Nb3Sn2S5Se5 [P3m1]; r²SCAN+D3(BJ); calculated density 5.350 g cm⁻³; average distance from each atom to its closest neighbor 2.565 Å; lattice parameter a 3.566 Å; c-axis lattice parameter 30.20 Å; ⟨dNN⟩ (Nb site, 6-fold coordination) 2.562 Å
NbNiGe [I4/mmm]; r²SCAN; ρph(300 K) in the ab plane 52.38 μΩ-cm; e-ph resistivity at 300 K (I ∥ c) 26.64 μΩ-cm; dimensionless electron–phonon coupling λel-ph 0.278; electron mean free path (EMFP) at 300 K 4.271 nm
Hf2MnRh [P4/mmm], [110] axis strained by +1.6%, remaining dimensions unchanged; SevenNet-l3i5 (machine-learned potential) (remark: without LO-TO splitting); highest optical phonon frequency at Γ 185 cm-1
TaPd2P2 [P-3m1]; PBEsol; stiffness matrix element C33 234.1 GPa; stiffness matrix element C44 57.42 GPa; directionally averaged bare plasma frequency 5.145 eV; basal-plane Drude plasma energy ħω_p 4.951 eV; Drude plasma energy ħω_p along the c axis 5.511 eV; orientation-averaged ρλ product 11.27 10⁻¹⁶ Ω m²